First-principles data

With r²SCAN+rVV10, we obtain for Sc6O in P-31m (-3.6% biaxial strain in the (0001) plane) a density of states within about 0.2 eV of the Fermi level of 1.432 states/eV per atom.

With PBEsol, we obtain for SnMg2Rh2 in P-3m1 a density of states within about 0.2 eV of the Fermi level of 0.448 states/eV per atom, a shear modulus (Hill average) of 45.14 GPa, a Young's modulus (Hill average) of 118.5 GPa, an elastic constant C11 of 190.1 GPa, an elastic constant C12 of 97.33 GPa and an elastic constant C13 of 56.84 GPa.